strained cells' stresses (r2SCAN) run on Bi2Ge3O9 in P6_3/m finished: longitudinal modulus, as AMSET was given it = 96 GPa
HSE06 run on ilmenite-type magnesium metatitanate finished: computed least direct gap = 5.30 eV [expt.: band gap = 3.7 eV (298 K)]
r2SCAN+rVV10 run on Sn2Sb2Te4S in P-3m1 finished: magnetic moment = 0.00 μB/atom
r2SCAN+rVV10 run on La3AsO in Pm-3m, (310) surface finished: work function = 2.81 eV
r²SCAN run on Rh5Pt4 in I4/mmm finished: formation energy = -0.02 eV/atom
r2SCAN+rVV10 run on PtSnSe (platinum tin selenide) in P2_13 finished: bulk modulus = 122 GPa
HSE06 run on ScGa3N4 (scandium gallium nitride) in Cm, temperature: 300 finished: lattice thermal conductivity along c at 300 K by the Boltzmann equation in HSE06 = 61.17 W/(m K)
r2SCAN+rVV10 run on K2Li2Te5 in Cmcm finished: density = 4.28 g/cm³, energy above competing phases = 49 meV/atom, cohesive energy = 2.78 eV/atom
G₀W₀@r2SCAN run on Y2IrGa3 intermetallic in Cm finished: lifetime of electrons at 2 eV by G0W0 = 6.4 fs, inelastic mean free path of electrons at 2 eV by G0W0 = 1.8 nm, inelastic mean free path of electrons at 5 eV by G0W0 = 0.6 nm, lifetime of holes at 2 eV by G0W0 = 5.1 fs, inelastic mean free path of holes at 2 eV by G0W0 = 1.1 nm
r2SCAN+rVV10 run on K2GeSe4 in P21/c, (100) surface finished: ionization potential = 5.07 eV
r2SCAN+rVV10 run on BaSbO2Cl in Cmcm finished: density = 5.27 g/cm³, energy above competing phases = -58 meV/atom, cohesive energy = 4.80 eV/atom
r2SCAN, without spin-orbit coupling, averaged at 300 K, over all directions run on Cd2Si2AsP3 in C2 finished: mean hole mass = 0.39 mₑ
Boltzmann equation in r2SCAN+U run on VB2O4 in C2/c finished: share of the lattice thermal conductivity that is tunnelling between modes at 300 K by the Boltzmann equation in r2SCAN+U = 0.82 %, mean width of the phonons, as a share of their frequency, in r2SCAN+U at 300 K = 0.5 %
r²SCAN run on 2H delafossite copper(I) aluminate finished: density = 5.14 g/cm³, energy above competing phases = -27 meV/atom, cohesive energy = 5.58 eV/atom [expt.: CuAlO2 (rhombohedral, R-3m): density = 5.104 g/cm³ (X-ray)]
r²SCAN run on InCr4Se8 (indium chromium selenide) in F-43m finished: depth of absorption at 30.4 nm by TDDFT = 104.6 nm, depth of absorption at 58.4 nm by TDDFT = 16.8 nm, reflectance at 30.4 nm by TDDFT = 0.10 %, reflectance at 58.4 nm by TDDFT = 7.8 %
HSE06 run on CaSn2P2 (calcium tin phosphide) in P6_3/mmc finished: computed least direct gap = 1.61 eV
Meep, on r2SCAN+rVV10 run on Au2GeTe2Se in Imm2 finished: wire-grid extinction ratio at 365 nm = 23.7 dB, wire-grid transmittance at 365 nm = 67 %
HSE06 run on HfNF in P2_1/c finished: lattice thermal conductivity in its best direction at 300 K by the Boltzmann equation in HSE06 = 6.37 W/(m K)
r²SCAN run on Rb2TeF7 in C2/c finished: largest atomic moment = 0.15 μB, magnetisation = 0.00 T, lead of parallel spins over the best other order = -1 meV per magnetic atom
Boltzmann equation in r2SCAN+rVV10 run on BaMg5Sb4 (barium magnesium antimonide) in P-3m1 finished: share of the lattice thermal conductivity that is tunnelling between modes at 300 K by the Boltzmann equation in r2SCAN = 13.59 %, ratio of the lattice thermal conductivity in r2SCAN with dispersion forces at 300 K in the best direction to that in the worst = 1.12, lattice thermal conductivity in r2SCAN with dispersion forces at 300 K in the worst direction = 1.23 W/(m K), mean width of the phonons, as a share of their frequency, in r2SCAN with dispersion forces at 300 K = 4.8 %, mean lattice thermal conductivity at 300 K by the Boltzmann equation in r2SCAN = 1.28 W/(m K)
r2SCAN+U run on CsCr(SO4)2 in C2/m finished: shear modulus = 25 GPa, Young's modulus = 61 GPa
r²SCAN run on SnTaO3 (tin tantalum oxide) in C2 finished: shear modulus = 37 GPa, Young's modulus = 95 GPa
r²SCAN run on rock salt ZrSe in Fm-3m finished: width of the clear window above the lowest plasmon = 0.00 eV, width of the hyperbolic range of photon energy = 0.00 eV, chroma C* = 5, lightness L* = 91.4, redness a* = 0.00, yellowness b* = 5
r²SCAN run on Hf3Zr intermetallic in P6_3/mmc, (30-31) facet finished: work function = 3.84 eV
r2SCAN with the coupling to phonons run on AlB in R3m finished: Sommerfeld coefficient γ in r2SCAN, with any correction for spin-orbit coupling = 1.15 mJ/(mol K²)
r²SCAN run on anti-CdI2-type Ti2O in P-3m1, (01-12) surface finished: work function = 3.59 eV
r2SCAN, from the optical spectrum run on Y4Ni3Al16 intermetallic in P4/mmm finished: plasma energy of the free electrons = 3.20 eV
r2SCAN, for the best-conducting or the mean polarisation run on MgHfPd in P4/nmm (remark: above a zero of ε1 at 1.54 eV that is too damped to count) finished: energy of the lowest plasmon for the best-conducting or the mean polarisation = 12.20 eV
Boltzmann equation in r2SCAN run on chalcopyrite copper aluminium diselenide in I-42d finished: mean lattice thermal conductivity at 300 K by the Boltzmann equation in r2SCAN = 5.72 W/(m K), lattice thermal conductivity in its worst direction at 300 K by the Boltzmann equation in r2SCAN = 5.56 W/(m K), ratio of the best direction's lattice thermal conductivity to the worst's at 300 K by the Boltzmann equation in r2SCAN = 1.09, mean width of the phonons, as a share of their frequency, at 300 K by the Boltzmann equation in r2SCAN = 1.75 %, share of the lattice thermal conductivity that is tunnelling between modes at 300 K by the Boltzmann equation in r2SCAN = 1.96 %
Boltzmann equation in r2SCAN+U, with Mg's mass set to 54.9 run on Mg3WO6 (magnesium tungsten oxide) in R-3, temperature: 300, grain: 20, mass of: Mg, mass: 54.9 finished: mean lattice thermal conductivity at 300 K by the Boltzmann equation in r2SCAN+U, with one element's mass changed = 3.17 W/(m K), lattice thermal conductivity in its best direction at 300 K by the Boltzmann equation in r2SCAN+U, with one element's mass changed = 3.30 W/(m K), lattice thermal conductivity in its worst direction at 300 K by the Boltzmann equation in r2SCAN+U, with one element's mass changed = 2.90 W/(m K), ratio of the best direction's lattice thermal conductivity to the worst's at 300 K by the Boltzmann equation in r2SCAN+U, with one element's mass changed = 1.14, mean lattice thermal conductivity with one isotope of each element at 300 K by the Boltzmann equation in r2SCAN+U, with one element's mass changed = 3.18 W/(m K), mean width of the phonons, as a share of their frequency, at 300 K by the Boltzmann equation in r2SCAN+U, with one element's mass changed = 4.13 %
PBEsol run on Co4ZnGa11 intermetallic in P2/m finished: magnetic moment = 0.00 μB/atom
r²SCAN run on La2Sc2O (lanthanum scandium oxide) in P-3m1, (01-11) facet finished: work function = 2.88 eV